Calculated properties

With rev-vdW-DF2, we obtain for RbK2Ag3Sb2 [R-3m] an E_mix (ref. K3Ag3Sb2 and Rb3Ag3Sb2, both R-3m) of -13.10 meV/atom.